Formula, Space group, Functional, Remark, Result
CsNaSn2Cl6, R3, r2SCAN, -, ρ_calc 3.023 g/cm3; average nearest-neighbor distance 2.696 Å; length of lattice vector a 7.820 Å; average distance from the Cs site to its 6 nearest neighbors 3.514 Å
Co10TiAl, Imm2, r2SCAN, doubtful, ρ_calc 8.156 g/cm3; average nearest-neighbor distance 2.441 Å; length of lattice vector a 7.407 Å; lattice constant b 8.165 Å; unit-cell parameter c 4.472 Å; average nearest-neighbor distance around Al (CN = 12) 2.521 Å
HfZr3V4Sn4, Amm2, r2SCAN, -, ρ_calc 8.034 g/cm3; average nearest-neighbor distance 2.790 Å; length of lattice vector a 5.564 Å; lattice constant b 5.564 Å; unit-cell parameter c 15.10 Å; average nearest-neighbor distance around Hf (CN = 5) 2.885 Å
SnTiO3, P2_1/m, r2SCAN, -, ρ_calc 4.925 g/cm3; average nearest-neighbor distance 1.893 Å; length of lattice vector a 6.230 Å; lattice constant b 3.680 Å; unit-cell parameter c 6.764 Å; lattice angle β of the conventional cell 111.1 °
Sn4AsI2Br3, C2/m, HSE06, -, ρ_calc 4.852 g/cm3; average nearest-neighbor distance 3.006 Å; length of lattice vector a 19.35 Å; lattice constant b 4.371 Å; unit-cell parameter c 8.660 Å; lattice angle β of the conventional cell 102.8 °
Y3Au2CuAl3, P-62m, r2SCAN, -, ρ_calc 7.340 g/cm3; average nearest-neighbor distance 2.779 Å; length of lattice vector a 7.345 Å; unit-cell parameter c 3.898 Å; average distance from the Au site to its 9 nearest neighbors 2.939 Å
Rb2PdF3Br, Amm2, r2SCAN, -, ρ_calc 4.354 g/cm3; average nearest-neighbor distance 2.284 Å; length of lattice vector a 3.860 Å; lattice constant b 10.30 Å; unit-cell parameter c 7.948 Å; Br-site bond distance averaged over the first neighbor shell 2.407 Å
LaNiPdAs2, F222, r2SCAN, -, ρ_calc 8.158 g/cm3; average nearest-neighbor distance 2.630 Å; average nearest-neighbor distance around Ni (CN = 4) 2.469 Å; average nearest-neighbor distance around Pd (CN = 4) 2.469 Å
Ag2FeVS4, Amm2, PBEsol, not the ground state, ρ_calc 4.715 g/cm3; average nearest-neighbor distance 2.283 Å; length of lattice vector a 7.482 Å; lattice constant b 7.461 Å; unit-cell parameter c 11.38 Å; average distance from the V site to its 4 nearest neighbors 2.217 Å
RuPtAl2, P4/mmm, r2SCAN, -, ρ_calc 10.68 g/cm3; average nearest-neighbor distance 2.606 Å; average nearest-neighbor distance around Ru (CN = 8) 2.606 Å; average nearest-neighbor distance around Pt (CN = 8) 2.606 Å
ordered Nb3Te0.5Se0.5, Pm-3, PBEsol, -, ρ_calc 9.222 g/cm3; average nearest-neighbor distance 2.641 Å; length of lattice vector a 5.162 Å; average nearest-neighbor distance around Te (CN = 12) 2.891 Å; average nearest-neighbor distance around Se (CN = 12) 2.881 Å
V2CAsP, P2/m, rVV10, -, ρ_calc 5.589 g/cm3; average nearest-neighbor distance 2.237 Å; length of lattice vector a 5.282 Å; lattice constant b 3.104 Å; unit-cell parameter c 8.099 Å; lattice angle β of the conventional cell 100.4 °
Li3TaSe4, P-43m, r2SCAN, -, ρ_calc 3.513 g/cm3; average nearest-neighbor distance 2.483 Å; length of lattice vector a 6.255 Å; average distance from the Ta site to its 4 nearest neighbors 2.399 Å
Ba10LaMg, I4/mmm, PBEsol, -, ρ_calc 4.095 g/cm3; average nearest-neighbor distance 4.007 Å; length of lattice vector a 6.380 Å; unit-cell parameter c 30.61 Å; average distance from the Mg site to its 8 nearest neighbors 3.785 Å
La2Pb2S3OCl2, Pm, HSE06, -, ρ_calc 4.687 g/cm3; average nearest-neighbor distance 2.639 Å; length of lattice vector a 6.972 Å; lattice constant b 4.142 Å; unit-cell parameter c 11.03 Å; lattice angle β of the conventional cell 103.1 °
La2ZnIn3, Cm, PBEsol, -, ρ_calc 7.367 g/cm3; average nearest-neighbor distance 2.948 Å; length of lattice vector a 11.31 Å; lattice constant b 4.858 Å; unit-cell parameter c 7.676 Å; lattice angle β of the conventional cell 132.7 °